Compound, Symmetry, Method, Result
NiAsS, P213, r2SCAN meta-GGA, S 3p orbital occupancy per atom 4.5; E_F-referenced center of mass of the occupied S 3p partial DOS -4.79 eV
C12H10Br4Hg2N4, P-1, r²SCAN+rVV10, H 1s orbital occupancy per atom 0.7; occupied H 1s band centre relative to the VBM -6.13 eV; Br 4p orbital occupancy per atom 5.6; occupied Br 4p band centre relative to the VBM -1.13 eV
La2CeSi2, P4/mbm, r2SCAN meta-GGA, La 5d orbital occupancy per atom 2.2; E_F-referenced center of mass of the occupied La 5d partial DOS -1.62 eV; La 4f orbital occupancy per atom 0.1; E_F-referenced center of mass of the occupied La 4f partial DOS -1.18 eV; Ce 5d orbital occupancy per atom 2.2; E_F-referenced center of mass of the occupied Ce 5d partial DOS -1.42 eV
Sc3C2F, Immm, r2SCAN meta-GGA, Sc 3d orbital occupancy per atom 1.7; E_F-referenced center of mass of the occupied Sc 3d partial DOS -2.60 eV; C 2p orbital occupancy per atom 3.5; E_F-referenced center of mass of the occupied C 2p partial DOS -1.77 eV; F 2p orbital occupancy per atom 5.6; E_F-referenced center of mass of the occupied F 2p partial DOS -8.24 eV
Cs3CmF6, P21/c, r2SCAN meta-GGA, "Cs 5p orbital occupancy per atom 5.9; occupied Cs 5p band centre relative to the VBM -7.14 eV; occupation number n_6d per Cm atom 1.0; ε_6d − E_VBM (Cm, occupied states) -3.67 eV; occupation number n_5f per Cm atom 7.1; ε_5f − E_VBM (Cm, occupied states) -0.43 eV"
Sr2Ag2In, C2/m, r2SCAN meta-GGA, Ag 4d orbital occupancy per atom 9.9; E_F-referenced center of mass of the occupied Ag 4d partial DOS -4.98 eV; In 5s orbital occupancy per atom 1.6; E_F-referenced center of mass of the occupied In 5s partial DOS -5.30 eV; In 5p orbital occupancy per atom 2.8; E_F-referenced center of mass of the occupied In 5p partial DOS -1.90 eV
Mn6VO12, R-3, r²SCAN+U, Mn 3d orbital occupancy per atom 4.9; E_F-referenced center of mass of the occupied Mn 3d partial DOS -3.91 eV; V 3d orbital occupancy per atom 2.8; E_F-referenced center of mass of the occupied V 3d partial DOS -4.47 eV; O 2p orbital occupancy per atom 5.0; E_F-referenced center of mass of the occupied O 2p partial DOS -3.78 eV
Sr2CoSbO6, I4/mmm, r²SCAN+U, O 2p orbital occupancy per atom 5.2; occupied O 2p band centre relative to the VBM -2.24 eV
KGdSiSe4, P21, r²SCAN+rVV10, K 3p orbital occupancy per atom 6.0; occupied K 3p band centre relative to the VBM -13.24 eV; Gd 5d orbital occupancy per atom 1.7; Gd 4f orbital occupancy per atom 7.1; occupied Gd 4f band centre relative to the VBM -4.62 eV; Si 3p orbital occupancy per atom 2.3
KCuPuSeS2, P21/m, r²SCAN+rVV10, K 3p orbital occupancy per atom 6.0; E_F-referenced center of mass of the occupied K 3p partial DOS -13.86 eV; Cu 3d orbital occupancy per atom 9.7; E_F-referenced center of mass of the occupied Cu 3d partial DOS -2.27 eV; Pu 6d orbital occupancy per atom 2.4; Pu 5f orbital occupancy per atom 5.1
CaZnGaAl2, I4mm, r2SCAN meta-GGA, Al 3p orbital occupancy per atom 2.5; E_F-referenced center of mass of the occupied Al 3p partial DOS -3.61 eV
Gd3ONSe2, C2/m, r2SCAN meta-GGA, N 2p orbital occupancy per atom 4.0; occupied N 2p band centre relative to the VBM -1.07 eV; Se 4p orbital occupancy per atom 4.7; occupied Se 4p band centre relative to the VBM -1.72 eV